We ran LAK on r2SCAN geometries on an O atom (bonded to 2 In and 1 Ga; 2.23 Å from the defect) at an O vacancy (charge +2; the missing O was bonded to 3 In and 1 Ga; nearest metals Ga at 2.0 Å, In at 2.3 Å, In at 2.7 Å, In at 2.8 Å and In at 3.1 Å) in amorphous indium gallium oxide with an atomic In:Ga ratio of 3:1 (remark: such values missed their lab check; a learned potential made the glass) and found that its electric quadrupole coupling constant C_Q of the O-17 nucleus is -4.10 MHz. When one F atom replacing one O atom in a-InGaZnO4 (host O site (original neighbors: Ga 1.86 Å, Zn 1.97 Å, In 2.21 Å), Fermi level: CBM, references: 1/2 F2, 1/2 O2) is calculated with HSE06 (relaxed in HSE06) (remark: a learned potential made the glass; not checked against measurements; one site in one model; includes a lasting rearrangement of the glass), the defect formation energy E^f[X^q] for q = +1 is -0.70 eV. When a vacancy on the Al sublattice neighboring a Zr dopant on an Al site in AlN (aluminium nitride) (spin-3/2 center with charge +1, near-Cs symmetry) is calculated with r2SCAN on HSE06 geometries (remark: the ground state is unsure), the total net spin on aluminum atoms is 0.01 electrons, the total net spin on nitrogen atoms is 2.99 electrons and the total net spin on zirconium atoms is -0.01 electrons. We ran DD-r2SCAN on a vacancy on the O sublattice neighboring a Si dopant on an Al site in rhombohedral perovskite lanthanum aluminum oxide (charge-state-specific ground-state geometry) (remark: rough, as the host's stress is far from linear; the pair may not be bound; not checked against measurements) and found that its lowest eigenvalue of the elastic dipole tensor in charge state +3, with the Fermi level at the VBM (positive for lattice expansion) is -3.8 eV, its P_2 (principal elastic dipole components ordered P_1 ≤ P_2 ≤ P_3, positive = expansive), q = +3, E_F = E_VBM is -2.0 eV and its P_max(q = +3, E_F = E_VBM), largest eigenvalue of the elastic dipole tensor (positive = expansion) is 1.0 eV. We ran r2SCAN meta-GGA on La on Ti's site in Ti2N in P42/mnm (remark: not checked against measurements) and found that its dissolution energy of La with elemental bulk La and Ti as reference states is 4.42 eV. When interstitial Cl in amorphous In2O3 (at a site where it rests at charge -1 as a chloride ion, with Cl bonded to In at 2.48 Å, In at 2.82 Å, Fermi level at the conduction band minimum, against ½Cl2) is calculated with HSE06 hybrid DFT (remark: a learned potential made the glass; not checked against measurements; one site in one model), the defect formation energy E^f[X^q] for q = -1 is -1.06 eV. When a Si dangling bond with three C back-bonds and added CH3 near the SiO2 interface on the polar faces of 4H-SiC (0.8 Å from the SiO2/4H-SiC(0001) Si-face interface (interface 1), on the 4H-SiC side) is calculated with HISS (remark: one site in one model; the site was built around H, so may be tight; a lower structure may be missing; its depth differs with its charge; not checked against measurements), the E_B vs. free CH3 radical, positive if bound, constant charge 0 is 1.66 eV, the binding energy (positive if bound) relative to a free CH3 radical (Fermi level at the VBM of 4H-SiC) is -0.33 eV, the binding energy (positive if bound) relative to a free CH3 radical (Fermi level at mid-gap of 4H-SiC) is 1.50 eV and the binding energy (positive if bound) relative to a free CH3 radical (Fermi level at the CBM of 4H-SiC) is 1.52 eV. We ran PBEsol on HSE06 geometries on Lu on Hf's site next to interstitial Cu in monoclinic HfO2 in P21/c (charge +1, spin 1/2, about C1 symmetry, nucleus: O with 1 Cu at 1.91 Å, 2 Hf at 2.11 to 2.18 Å and 1 Lu at 2.25 Å, 1.91 Å from the atom with the most spin) and found that its a_iso(¹⁷O) is -33.6 MHz, its anisotropic ¹⁷O hyperfine coupling constant b (A∥ = a + 2b) is -18.8 MHz, its C_Q(¹⁷O) is -4.07 MHz and its integrated spin magnetization in the atom's Voronoi volume is 0.114 electrons. When the reaction O-SiH2(SiH3)* + NH3 → O-SiH2(NH2)* + SiH4 (co-reactant's ligand exchange; following O-H* + Si3H8 → O-SiH2(SiH3)* + SiH4; the grafted Si is bonded to one O of the surface) on (101)-oriented alpha-cristobalite SiO2 with a silanol number of 4.9 OH/nm2 (all single silanols) (cell area 1.63 nm²) is calculated with transition-state theory on HSE06-D3(BJ)//r2SCAN+rVV10 with a CCSD(T) cluster correction (remark: r2SCAN+rVV10 missed its lab check on barriers; a higher saddle may lie on the way), the log10 reaction rate (s⁻¹ per free site, from the gas, 1 Torr, 100 °C) is -12.3, the log10 reaction rate (s⁻¹ per free site, from the gas, 1 Torr, 200 °C) is -9.3, the log10 reaction rate (s⁻¹ per free site, from the gas, 1 Torr, 300 °C) is -7.4, the log10 reaction rate (s⁻¹ per free site, from the gas, 1 Torr, 400 °C) is -6.0, the log10 surface reaction rate constant (s⁻¹, from the adsorbed state, 100 °C) is -11.4 and the log10 surface reaction rate constant (s⁻¹, from the adsorbed state, 200 °C) is -6.5. We ran LC-ωPBE-D3(BJ)/SMD//B3LYP-D4 on the splitting of the B–O bond of B(OH)2-OSi(OH)3 (a molecular model of borosilicate glass) on reaction with HF in water (extra explicit waters: 4, etchant: 1 M, mechanism: associative) (remark: this method missed its lab check) and found that its largest free energy barrier at 25 °C measured from the reactants or any preceding minimum is 53.4 kJ/mol and its lg(k/s⁻¹) per bond from Eyring theory at 25 °C and c(etchant) = 1 mol/L is 3.4. We ran r2SCAN meta-GGA on an O atom (bonded to 1 In and 2 Ga; 2.79 Å from the defect) at an O vacancy with one H 2.6 Å away (charge -1; as H on metal; the missing O was bonded to 1 In, 1 Ga and 2 Zn; the metals nearest to the vacant site are Ga at 1.6 Å, In at 1.7 Å, Zn at 2.2 Å, Zn at 2.3 Å and Zn at 3.6 Å) in amorphous In-Ga-Zn oxide (In:Ga:Zn = 2:1:1) (remark: not checked against measurements; a learned potential made the glass; metals trap two of the electrons, and in HSE06 such forms are almost never as stable as charge +1; without the cell's charged background, about 0.2 eV higher per unit of positive charge; with the core hole its sign may differ) and found that its initial-state O 1s core-level binding energy shift relative to the O average in the defect-free film is -0.22 eV and its initial-state ΔBE(O 1s) vs. the same atom without the defect is -0.13 eV. When the reaction H2* → 2 H* on Rh(100) is calculated with r2SCAN+rVV10//rev-vdW-DF2 (remark: not checked against measurements), the energy of reaction with all species adsorbed separately is -1.20 eV.